DFT results

* tetragonal MgHfZr2N4 (P42/mmc, #131): DFT-r2SCAN total magnetic moment per atom 0.0 μB per atom
* orthorhombic LaI2Cl (Cmcm, #63): r2SCAN+rVV10 total magnetic moment per atom 0.0 μB per atom
* tetragonal Fe2MnGa (P4/mmm, #123): DFT-r2SCAN total magnetic moment per atom 2.0 μB per atom
* trigonal Mg3In2Ge3Te9 (P3m1, #156): r2SCAN+rVV10 (remark: the magnetic order is undecided) total magnetic moment per atom 0.0 μB per atom
* tetragonal TlAg2Zn2(AsO4)3 (I41/acd, #142): DFT-r2SCAN total magnetic moment per atom 0.0 μB per atom
* trigonal Ca2ZnAl2Si3 (P3m1, #156): DFT-r2SCAN total magnetic moment per atom 0.0 μB per atom
* La2Au2Ti3O10 (Cmce): DFT-HSE06 total magnetic moment per atom 0.0 μB per atom
* rhombohedral Li6Tl2TiO6 (R-3, #148): DFT-PBEsol total magnetic moment per atom 0.0 μB per atom
* Bi2Te3 (C2/m): r2SCAN+rVV10 total magnetic moment per atom 0.0 μB per atom
* K2NiF4-type dibarium stannate: DFT-r2SCAN total magnetic moment per atom 0.0 μB per atom
* tetragonal BeInAlSiP4 (I-4, #82): DFT-r2SCAN total magnetic moment per atom 0.0 μB per atom
* triclinic PdPtTi4Sn14O40 (P-1, #2): r2SCANh total magnetic moment per atom 0.0 μB per atom